Calculated properties

Within r²SCAN, OsAl3 (110) (space group P42/mnm, tetragonal) (remark: may be polar) is found to have a surface energy per unit area of 2.0 J/m^2. Zr6ON5 (space group C2/m) was studied in r²SCAN, where its atomic volume equals 12 A^3/atom. Within r2SCAN+rVV10, Li2SnS3 (100) (space group Cc, monoclinic) is found to have a surface energy per unit area of 0.5 J/m^2. Within r²SCAN, Y2CoIn8 (001) (space group P4/mmm, tetragonal) is found to have a surface energy per unit area of 0.8 J/m^2. YNiIn (space group P-62m) was studied in r²SCAN, where its line resistivity at 8 nm linewidth and 300 K (square cross-section, r2SCAN with any spin-orbit coupling correction) equals 31.3 μΩ·cm, its electron Drude lifetime τ_D at T = 300 K from r2SCAN, with spin–orbit correction if any equals 7.3 fs, its r2SCAN Ziman electron-phonon resistivity at 77 K, SOC-corrected where applicable equals 8.57 μΩ·cm, its ħω_p (r2SCAN, incl. any SOC correction) equals 3.77 eV, its temperature coefficient of the phonon-limited resistivity at 300 K (r2SCAN, with any spin-orbit correction) equals 0.352 % per K and its resistivity anisotropy ρ_max/ρ_min (r2SCAN, with any spin-orbit correction) equals 2.60. Within HSE06, pyrochlore Y2Ge2O7 (space group Fd-3m) is found to have a calculated band gap E_g of 5.3 eV. Within HSE06, with r2SCAN's spin-orbit correction, Cd4TeS3 (space group P-43m, cubic) (wavelength: 670, thickness: 2500, diameter: 30, bias: 5, gap: HSE06, bands: semilocal) is found to have a calculated bandgap of the photodiode absorber of 1.53 eV. RaMn2As2 (space group I4/mmm, tetragonal) was studied in r²SCAN, where its maximum atomic magnetic moment μ_max equals 3.97 μ_B, its μ_0M_s equals 0.00 T and its energy advantage of parallel spin alignment over the best alternative arrangement equals -432 meV per magnetic atom. Mg2Cd2Te3Se (space group C2, monoclinic) was studied in r2SCAN+rVV10, where its mass density equals 4.75 g/cm³, its decomposition energy (negative if stable) equals 42 meV/atom and its cohesion energy equals 2.91 eV atom⁻¹. Cu2MgSiTe4 (space group I-42m, tetragonal) was studied in Boltzmann equation in r2SCAN, where its anisotropy factor κ_lat(max)/κ_lat(min) at T = 300 K from the BTE with the r2SCAN meta-GGA equals 1.21, its lattice thermal conductivity along the least conductive direction at 300 K (BTE, r2SCAN) equals 5.29 W/mK, its mean relative phonon linewidth at 300 K (r2SCAN) equals 1.2 % and its BTE-calculated mean phonon thermal conductivity κ_ph at 300 K using the r²SCAN functional equals 6.04 W/mK. Zn2GeS4 (space group I-4, tetragonal) was studied in r²SCAN, where its magnetization M equals 0.0 μB per atom. Within DD-r2SCANH with spin-orbit coupling, Mg2TeSe (space group R3m) is found to have a calculated band gap E_g of 3.2 eV. Within r2SCAN+rVV10, Ru5Rh3 (space group Pmm2) is found to have a magnetization M of 0.0 μB per atom. Sr7In3N2 (space group Cmmm, orthorhombic) was studied in r2SCAN, for the best-conducting or the mean polarisation (remark: above a zero of ε1 at 0.70 eV that is too damped to count), where its lowest plasmon energy ħω_p (highest-conductivity or averaged polarization) equals 6.93 eV. Ga3AlN4 (space group Pm, monoclinic) was studied in TASK, where its calculated E_g^dir − E_g (TASK) equals 0.00 eV. Within HSE06, Ca2Hf7O16 (space group R-3, rhombohedral) is found to have a calculated band gap E_g of 6.0 eV. Within a photodiode's simulation (drift-diffusion, with HSE06's gap and AMSET on r2SCAN's bands), Y3Si5ON9 (space group Pbcm) (wavelength: 248, thickness: 2000, diameter: 50, bias: 3, gap: HSE06, bands: semilocal) is found to have a photodiode 3 dB bandwidth of 1.51 GHz, a quantum efficiency η at λ = 248 nm of 100 %, a bandwidth-efficiency product (BEP) of 1.51 GHz and a photocurrent density at saturation of 168.2 A/cm². Within r²SCAN, GaSiP (space group R3m, rhombohedral) is found to have an atomic volume of 20 A^3/atom. Within TASK, BaSrMgAs2 (space group Cmc21, orthorhombic) is found to have a calculated band gap E_g of 2.0 eV. Tl2Cu2ZrTe4 (space group C222, orthorhombic) was studied in HSE06, where its calculated min. direct gap equals 1.74 eV, its mass density equals 6.86 g/cm³ and its decomposition energy (negative if stable) equals 18 meV/atom. TmTaSi (space group P4/nmm, tetragonal) was studied in r²SCAN, where its bulk modulus equals 122 GPa. RbIn3O5 (space group Pnma, orthorhombic) was studied in r²SCAN, where its atomic volume equals 15 A^3/atom. Within phonons alone in r2SCAN, at 300 K, Nb4NiGe (space group P4/mcc, tetragonal) is found to have a r2SCAN electron mean free path at 300 K, including any spin-orbit correction of 1.7 nm and a ρ_ph(300 K) of 119.76 μΩ·cm. Within r2SCAN+rVV10, BiS2 (space group C2/m) is found to have an atomic volume of 24 A^3/atom.